DFT results

Y3AuNiCuAl3 in P-6 by PET-OMat-S (machine-learned potential) -> volume 20 Å³/atom
Fr2SnCl4 in I4/mmm, No. 139 by HSE06 -> calculated band gap 2.1 eV
MgAg2TiSe4 in I-4, No. 82 by vdW-DF -> E_form -0.8 eV/atom
Cd3Zn2SeS3Te in Cm, No. 8 by r2SCAN+SOC (remark: doubtful: it includes the strain energy of another functional's geometry) -> E_form -0.8 eV/atom
CsHgBiBr3Cl3 in P1, No. 1, fixed RbHgBiBr3Cl3 cell by r2SCAN0 -> calculated band gap 4.6 eV
SrInAlGe2 in P3m1, No. 156 by MACE-MPA-0 (machine-learned potential) -> volume 25 Å³/atom
Al4PAs2Sb in I-42m, +3% uniaxial strain along [100] by GFN1-xTB (tight binding) -> lowest optical-branch frequency at the BZ center (negative for an imaginary mode) 46.71 cm-1
Ga2BiAs in R3m, No. 160 by LDA -> average DOS within approximately ±0.2 eV of the Fermi level 0.101 states/eV per atom